Task: estimate the HISS result for As on N's site in β-Si3N4 (space group P63/m) (on the N site with 3 Si neighbours at a mean 1.74 Å, net spin 1 μB at charge -1 and 0 μB at charge -2, in a metastable form at charge -2) (remark: one charge is never the lowest (negative U); such values missed their lab check).
Answer: Franck–Condon relaxation energy in charge state -1 after a vertical transition from charge state -2 1.97 eV, HR factor, q = -1, starting at the q = -2 geometry 37, effective phonon frequency ħΩ for charge state -1 in the -1/-2 configuration coordinate diagram 50 meV, Franck–Condon relaxation energy in charge state -2 after a vertical transition from charge state -1 1.51 eV, HR factor, q = -2, starting at the q = -1 geometry 26 and effective phonon frequency ħΩ for charge state -2 in the -1/-2 configuration coordinate diagram 53 meV

Q: What does HISS give for C on O's site next to interstitial H in monoclinic HfO2 (space group P21/c) (on the O site with 4 Hf neighbours at a mean 2.20 Å, net spin 1 μB at charge -2 and 0 μB at charge -3) (remark: one charge is never the lowest (negative U); the pair isn't bound at some charges; such values missed their lab check)?
A: The Franck–Condon relaxation energy in charge state -2 after a vertical transition from charge state -3 is 1.04 eV, the HR factor, q = -2, starting at the q = -3 geometry is 28, the effective phonon frequency ħΩ for charge state -2 in the -2/-3 configuration coordinate diagram is 31 meV, the Franck–Condon relaxation energy in charge state -3 after a vertical transition from charge state -2 is 1.05 eV, the HR factor, q = -3, starting at the q = -2 geometry is 27 and the effective phonon frequency ħΩ for charge state -3 in the -2/-3 configuration coordinate diagram is 32 meV.

Task: estimate the DD-r²SCAN result for the N interstitial (N_i) in α-quartz SiO2 (spin state with total moment 0 μB for defect charge +1 and 1 μB for defect charge 0) (remark: a lower electronic state was found; such values missed their lab check).
Answer: Franck–Condon relaxation energy in charge state +1 after a vertical transition from charge state 0 1.77 eV, HR factor, q = +1, starting at the q = 0 geometry 27, effective phonon frequency ħΩ for charge state +1 in the +1/0 configuration coordinate diagram 59 meV, Franck–Condon relaxation energy in charge state 0 after a vertical transition from charge state +1 1.78 eV, HR factor, q = 0, starting at the q = +1 geometry 27 and effective phonon frequency ħΩ for charge state 0 in the +1/0 configuration coordinate diagram 61 meV

Task: estimate the r²SCAN result for a pair made of P replacing C and a vacancy on the Si sublattice (P_C–V_Si) in 4H-SiC (hexagonal (h) Si site and quasicubic (k) C site, spin moment 0 μB (q = -1) and 1 μB (q = -2), metastable at q = -2) (remark: the same atoms are lower as another defect; such values missed their lab check).
Answer: Franck–Condon relaxation energy in charge state -1 after a vertical transition from charge state -2 0.42 eV, HR factor, q = -1, starting at the q = -2 geometry 12, effective phonon frequency ħΩ for charge state -1 in the -1/-2 configuration coordinate diagram 30 meV, Franck–Condon relaxation energy in charge state -2 after a vertical transition from charge state -1 0.47 eV, HR factor, q = -2, starting at the q = -1 geometry 12 and effective phonon frequency ħΩ for charge state -2 in the -1/-2 configuration coordinate diagram 34 meV